DFT results

## H2O impurity (one molecule, intact or as two OH) in amorphous InGaZnO4 from a 3 K/ps quench, charge 0, as a whole molecule, with O bonded to Zn at 2.08 Å
r²SCAN results
remark: a learned potential made the glass
maximum harmonic wavenumber ν̃_max of the defect atoms, host held fixed: 3232 cm⁻¹
Bader effective charge of that O: -1.28 e